Calculated properties

Crystal; Space group; Functional; Result
Na4InIr3S8; R-3m; r2SCAN shifted to the HSE06 gap; "calculated onset above band gap 0.27 eV; onset of direct absorption at 10 per μm 2.98 eV; direct absorption at 589 nm 0.00 per μm; efficiency of an ideal solar cell 0.5 μm thick by direct absorption 12.9 %"
monoclinic H2 Na2 Te1; C2/c, #15; r2SCAN shifted to the HSE06 gap; "refractive index at long wavelengths 2.03; electronic permittivity 4.12; refractive index at 589 nm 2.15; birefringence at long wavelengths 0.061; birefringence at 589 nm 0.077; Abbe number 12"
Ba2PdCuSn4; Amm2; r²SCAN; "permittivity at 633 nm (ε1) 0.16; permittivity at 633 nm (ε2) 13"
tetragonal MgIrAl₅ intermetallic; P4/mmm, #123; r²SCAN; formation energy -0.38 eV/atom
tetragonal Eu4 F1 Na5 O16 Si4; I4̄, #82; r2SCAN shifted to the HSE06 gap; "refractive index at 589 nm (across c) 1.75; refractive index at 589 nm (along c) 1.77"
hexagonal zirconium molybdenum antimonide (Zr₆MoSb₂); P6̄2m, #189; r²SCAN; bulk modulus 116 GPa
triclinic C4 K3 N4 O2 Re1; P1̄, #2; HSE06; calculated band gap 3.93 eV
orthorhombic silver scandium selenide (AgScSe₂); P2₁2₁2₁, #19; r2SCAN shifted to the HSE06 gap; "calculated onset above band gap 0.50 eV; onset of direct absorption at 10 per μm 2.51 eV; direct absorption at 589 nm 0.73 per μm; efficiency of an ideal solar cell 0.5 μm thick by direct absorption 16.5 %"
rhombohedral potassium manganese indium bromide (K₃MnIn₃Br₈); R3̄m, #166; r2SCAN+U+rVV10; "electron density of states mass 0.55 m_e; effective density of conduction states at 300 K 1e+19 per cm³; distance to the next conduction band of its spin 0.37 eV; distance to the conduction bottom of the other spin 0.04 eV; hole mass 1.8 m_e; hole density of states mass 4.9 m_e"
rhombohedral H1 Np1 O1; R3̄m, #166; r²SCAN; "electrons per atom (filled shells, H 1s) 1.1; band centre from the valence band top (filled shells, H 1s) -4.07 eV"
tetragonal potassium zinc titanium selenide (K₂ZnTiSe₄); I4̄, #82; HSE06; calculated band gap 2.29 eV
orthorhombic rubidium copper hydride (RbCuH₂); Fddd, #70; r2SCAN shifted to the HSE06 gap; "refractive index at 589 nm (along a) 2.42; refractive index at 589 nm (along b) 1.95; refractive index at 589 nm (along c) 1.94"